Relaxed structures from a DFT study of these cases:
- HfCl4 adsorbed on a full inhibitor layer of 1,2-ethanedithiol (bound by ethanedithiol + OH* → C2H5S2* + H2O; 3.3 per nm²) on amorphous HfO2 with 6.7 OH per nm²
- the reaction [C2H5S2]* + HfCl4 → Cl* + [C2H5S2]HfCl3 at a full inhibitor layer of 1,2-ethanedithiol (bound by ethanedithiol + OH* → C2H5S2* + H2O; 3.3 per nm²) on amorphous HfO2 with 6.7 OH per nm²
- the reaction HfCl4 → HfCl3* + Cl* at a full inhibitor layer of 1,2-ethanedithiol (bound by ethanedithiol + OH* → C2H5S2* + H2O; 3.3 per nm²) on amorphous HfO2 with 6.7 OH per nm²
- the reaction O-H* + HfCl4 → O-HfCl3* + HCl at a full inhibitor layer of 1,2-ethanedithiol (bound by ethanedithiol + OH* → C2H5S2* + H2O; 3.3 per nm²) on amorphous HfO2 with 6.7 OH per nm²
- HfCl4 adsorbed on a full inhibitor layer of 1,2-ethanedithiol (bound by ethanedithiol + OH* → C2H5S2* + H2O; 3.3 per nm²), less one molecule per cell, on amorphous HfO2 with 6.7 OH per nm²
- the reaction HfCl4 → HfCl3* + Cl* at a full inhibitor layer of 1,2-ethanedithiol (bound by ethanedithiol + OH* → C2H5S2* + H2O; 3.3 per nm²), less one molecule per cell, on amorphous HfO2 with 6.7 OH per nm²
- the reaction O-H* + HfCl4 → O-HfCl3* + HCl at a full inhibitor layer of 1,2-ethanedithiol (bound by ethanedithiol + OH* → C2H5S2* + H2O; 3.3 per nm²), less one molecule per cell, on amorphous HfO2 with 6.7 OH per nm²
- the reaction [C2H4S2]H* + HfCl4 → [C2H4S2]HfCl3* + HCl at a full inhibitor layer of 1,2-ethanedithiol (bound by ethanedithiol + OH* → C2H5S2* + H2O; 3.3 per nm²), less one molecule per cell, on amorphous HfO2 with 6.7 OH per nm²

They can include metastable forms and reference structures, such as a clean host or a free molecule. Learned potentials proposed many of the starting structures, and made any amorphous part.

A slab (C6Cl4H26Hf29O60S6), relaxed in r2SCAN+rVV10 with the first 49 atoms held:
131
Lattice="11.0452 0 0 -0.3012 10.8186 0 0 0 30" pbc="T T F"
H 3.936 6.808 6
O 4.147 7.473 6.655
H 0.503 1.544 7.021
H 2.618 3.776 7.005
O 1.034 0.885 7.479
O 1.971 3.436 7.627
H 6.892 8.544 7.691
O 1.544 9.102 7.87
O 9.528 8.735 8.066
Hf 3.057 7.979 8.209
H 4.377 10.627 8.22
O 2.018 6.307 8.3
O 4.565 9.685 8.312
O 6.901 8.257 8.61
Hf -0.088 9.996 8.559
O 10.165 4.413 8.75
Hf 2.333 1.742 8.914
O 4.261 1.958 8.916
Hf 1.026 4.792 8.981
H 6.879 6.044 8.958
O 9.872 0.572 9.287
O 6.962 5.309 9.578
O 7.571 2.533 9.751
Hf 8.725 8.243 9.782
O 1.72 0.124 9.932
Hf 5.617 9.168 10.042
O 1.548 3.061 10.13
Hf 8.717 4.309 10.109
O 3.958 7.954 10.117
Hf 5.618 2.347 10.356
O 9.403 6.454 10.389
O 10.53 9.066 10.431
O 5.564 0.263 10.567
Hf 8.797 1.012 10.78
O 7.66 9.826 10.836
O 0.983 5.385 10.872
O 5.046 4.194 10.951
O 6.887 7.56 10.973
O 9.74 2.813 11.216
Hf 6.206 5.764 11.69
O 1.466 8.172 11.661
Hf 0.733 10.249 11.7
Hf -0.152 6.857 11.828
Hf 0.517 3.438 11.92
O 7.726 4.499 11.956
O 4.279 2.079 12.061
O 6.846 1.814 12.203
Hf 3.387 7.977 12.179
O 5.192 9.052 12.168
O 10.017 0.179 12.228
O 1.037 1.5 12.357
O 4.188 6.13 12.35
O 10.284 5.036 12.609
O 2.815 10.173 12.586
Hf 5.176 0.305 12.708
Hf 3.98 3.949 12.762
O 9.409 8.102 12.8
Hf 7.372 8.726 12.78
O 2.048 4.101 13.122
O 6.784 6.88 13.457
Hf 7.501 3.106 13.594
O 5.788 4.424 13.641
O 6.681 10.46 13.592
O 0.453 9.885 13.718
O 0.42 6.834 13.918
Hf 10.814 1.055 13.983
O 8.878 1.764 14.168
O -0.019 3.139 14.196
O 3.005 8.071 14.248
O 3.848 2.788 14.52
H 5.69 4.939 14.483
Hf 10.283 5.123 14.599
O 4.409 0.091 14.654
Hf 10.148 8.569 14.744
Hf 2.235 10.028 14.737
O 8.29 4.72 14.783
O 6.424 1.91 14.91
O 7.939 8.703 14.888
O 1.601 1.209 15.059
Hf 1.913 3.322 15.062
O 3.291 5.177 15.181
Hf 7.964 0.279 15.266
Hf 7.509 6.649 15.329
O 9.631 10.505 15.318
Hf 1.934 6.802 15.42
O 9.544 6.792 15.625
O 0.85 4.986 15.818
Hf 4.692 1.676 15.93
O 0.959 8.57 15.851
O 5.903 5.719 16.05
O 3.055 3.103 16.872
Hf 4.321 4.972 16.883
H 6.511 3.179 17.148
S 8.622 1.988 17.217
O 5.529 3.201 17.155
O 3.15 6.734 17.158
S 6.009 10.483 17.158
O 7.317 7.664 17.311
H 6.819 8.519 17.329
S 2.835 10.673 17.295
H 1.005 0.981 17.422
H 2.807 2.783 17.792
H 0.623 10.114 17.944
C 1.498 0.223 18.032
H 7.007 7.095 18.042
H 3.153 7.277 17.965
H 9.032 0.007 18.531
C 8.363 0.868 18.63
H 3.524 9.537 18.618
C 6.924 0.398 18.729
H 7.869 4.166 18.797
H 6.254 1.225 18.966
Cl 0.728 5.876 19.094
S 7.584 5.339 19.412
C 1.589 0.645 19.487
S 4.024 5.029 19.523
H 6.497 10.449 19.497
H 8.639 1.392 19.55
Cl 3.899 8.632 19.604
S 2.663 2.114 19.671
H 5.51 3.141 19.653
H 0.594 0.879 19.867
H 1.73 10.677 20.1
C 5.277 3.962 20.329
Hf 1.645 4.215 20.471
C 6.528 4.711 20.748
Cl 10.654 3.127 20.96
H 4.807 3.547 21.222
H 6.274 5.594 21.336
H 7.142 4.06 21.374
Cl 2.329 4.81 22.614

A slab (C6Cl3H25Hf29O60S6), relaxed in r2SCAN+rVV10 with the first 49 atoms held:
129
Lattice="11.0452 0 0 -0.3012 10.8186 0 0 0 30" pbc="T T F"
H 3.936 6.808 6
O 4.147 7.473 6.655
H 0.503 1.544 7.021
H 2.618 3.776 7.005
O 1.034 0.885 7.479
O 1.971 3.436 7.627
H 6.892 8.544 7.691
O 1.544 9.102 7.87
O 9.528 8.735 8.066
Hf 3.057 7.979 8.209
H 4.377 10.627 8.22
O 2.018 6.307 8.3
O 4.565 9.685 8.312
O 6.901 8.257 8.61
Hf -0.088 9.996 8.559
O 10.165 4.413 8.75
Hf 2.333 1.742 8.914
O 4.261 1.958 8.916
Hf 1.026 4.792 8.981
H 6.879 6.044 8.958
O 9.872 0.572 9.287
O 6.962 5.309 9.578
O 7.571 2.533 9.751
Hf 8.725 8.243 9.782
O 1.72 0.124 9.932
Hf 5.617 9.168 10.042
O 1.548 3.061 10.13
Hf 8.717 4.309 10.109
O 3.958 7.954 10.117
Hf 5.618 2.347 10.356
O 9.403 6.454 10.389
O 10.53 9.066 10.431
O 5.564 0.263 10.567
Hf 8.797 1.012 10.78
O 7.66 9.826 10.836
O 0.983 5.385 10.872
O 5.046 4.194 10.951
O 6.887 7.56 10.973
O 9.74 2.813 11.216
Hf 6.206 5.764 11.69
O 1.466 8.172 11.661
Hf 0.733 10.249 11.7
Hf -0.152 6.857 11.828
Hf 0.517 3.438 11.92
O 7.726 4.499 11.956
O 4.279 2.079 12.061
O 6.846 1.814 12.203
Hf 3.387 7.977 12.179
O 5.192 9.052 12.168
O 10.015 0.177 12.23
O 1.035 1.5 12.354
O 4.187 6.128 12.353
O 10.282 5.035 12.607
O 2.819 10.176 12.579
Hf 5.168 0.3 12.704
Hf 3.98 3.946 12.762
O 9.409 8.103 12.799
Hf 7.371 8.727 12.779
O 2.048 4.102 13.125
O 6.782 6.879 13.455
Hf 7.493 3.1 13.599
O 5.785 4.424 13.646
O 6.68 10.459 13.592
O 0.456 9.887 13.723
O 0.421 6.83 13.909
Hf 10.811 1.054 13.98
O 8.877 1.768 14.168
O -0.02 3.139 14.194
O 3.004 8.078 14.246
O 3.847 2.787 14.529
H 5.683 4.943 14.481
O 4.415 0.091 14.65
Hf 10.28 5.119 14.595
Hf 10.147 8.575 14.741
O 8.288 4.719 14.784
Hf 2.237 10.04 14.763
O 6.424 1.902 14.924
O 7.937 8.7 14.886
O 1.599 1.214 15.051
Hf 1.91 3.321 15.062
O 3.296 5.186 15.184
Hf 7.957 0.284 15.265
Hf 7.515 6.649 15.323
O 9.626 10.507 15.318
Hf 1.926 6.807 15.397
O 9.548 6.791 15.615
O 0.85 4.986 15.815
Hf 4.673 1.659 15.941
O 0.95 8.561 15.854
O 5.907 5.736 16.071
O 3.046 3.109 16.877
Hf 4.322 4.978 16.879
H 6.499 3.184 17.137
S 8.625 2.014 17.216
O 5.518 3.207 17.154
O 3.141 6.75 17.15
S 6.049 10.466 17.183
O 7.377 7.657 17.315
H 6.882 8.516 17.341
S 2.875 10.627 17.303
H 1.091 1.063 17.387
H 2.807 2.791 17.796
H 3.038 7.305 17.93
H 0.61 10.201 17.883
C 1.538 0.272 17.99
H 7.079 7.082 18.046
H 9.066 0.048 18.542
C 8.388 0.902 18.638
C 6.954 0.416 18.739
H 7.888 4.166 18.772
H 6.274 1.239 18.964
Cl 0.762 5.901 19.133
S 7.649 5.336 19.415
C 1.607 0.669 19.453
S 4.059 5.098 19.529
H 6.541 10.482 19.524
H 8.658 1.435 19.555
H 5.515 3.19 19.636
S 2.703 2.12 19.685
H 0.612 0.918 19.824
H 1.726 10.685 20.06
C 5.305 4.009 20.322
Hf 1.692 4.219 20.486
C 6.576 4.722 20.743
Cl 10.698 3.151 20.994
H 4.833 3.595 21.215
H 6.348 5.602 21.345
H 7.172 4.046 21.361
Cl 2.396 4.801 22.629
